DFT results

## H2O2 adsorbed on Si(111), with one H on each top Si atom, coverage 0.87 per nm², reacted: split into 2 × OH (on Si), 1 O-O bond opened
ωB97M-V//r2SCAN+rVV10 results
remark: not checked against measurements; other products may be lower
reaction energy for chemisorption from the gas, with reaction at the surface (negative = exothermic): -4.40 eV

## gas-phase dissociation AlMe2(acac) → AlMe2 + acac, acac: acetylacetonato
PBE0-D3(BJ)//ωB97X-D3(BJ) results
remark: not checked against measurements
ΔE_diss(0 K): 5.74 eV

## Cu2O(100) with 5.6 bridging OH/nm² (model of native copper oxide), reaction Hf(NMe2)4 → Hf(NMe2)3* + NMe2* (Hf(NMe2)4 = tetrakis(dimethylamido)hafnium) at a full inhibitor layer of acetic acid (bound by AcOH + OH* → C2H3O2* + H2O; 5.6 per nm²), 1.43 nm² slab cell, gas phase at 10 Pa
transition-state theory on rev-vdW-DF2//r2SCAN+rVV10 results
remark: not checked against measurements; a surface atom is drawn up, over an unknown barrier; from a constrained structure, not a true saddle; its electronic state is in doubt; with estimated vibrations
log10[k(250 °C)/s⁻¹] for the adsorbed precursor state reacting: -8.3

## SiCl4 on O-terminated TiN(111), with 1 ML O in the next-layer N sites and 1/3 of the O atoms capped by H, molecular adsorbate, areal density 1.08 nm⁻²
r2SCAN+rVV10 results
remark: an idealized termination
net Bader charge of the adsorbate: 0.01 e
Δφ upon adsorption: 0.11 eV